Compound & Case & Method & Remark & Result \\
\hline
hydroxylated ($\bar{1}$11) surface of monoclinic HfO$_{2}$ with 2.3 terminal and 2.3 bridging OH groups per nm² & C atom (in C13H17HfO; bonded to H, 2 C and Hf; one of 8 alike) of the adsorbed product of the step O-H* + Hf(MeCp)2Me(OMe) → O-Hf(MeCp)2(OMe)* + CH4, adsorbed at an areal density of 0.76/nm² & r2SCAN ΔSCF on r2SCAN+rVV10 geometries & not checked against measurements; the product may have lower forms & core-level C 1s binding-energy shift (relative to C bonded to H, 2 C and Hf in gaseous Hf(MeCp)2Me(OMe), a mean over 4 such atoms) -0.04 eV; initial-state part of the C 1s shift (relative to C bonded to H, 2 C and Hf in gaseous Hf(MeCp)2Me(OMe), a mean over 4 such atoms) 0.85 eV; final-state (screening) part of the C 1s shift (relative to C bonded to H, 2 C and Hf in gaseous Hf(MeCp)2Me(OMe), a mean over 4 such atoms) -0.89 eV \\
dried non-crystalline SiO$_{2}$ with strained, surface-exposed Si and free OH at an areal density of 1.4 nm⁻² & C atom (bonded to 3 H and N; one of 6 alike) of intact adsorbed SiH(NMe2)3, adsorbed at an areal density of 0.69/nm² & PBEsol ΔSCF on r2SCAN+rVV10 geometries & not checked against measurements; one small patch, and a learned potential made the glass; the surface is metastable, as it has a lower form; at best metastable, as a reacted form is lower & core-level C 1s binding-energy shift (relative to C bonded to 3 H and N in gaseous SiH(NMe2)3) 0.85 eV \\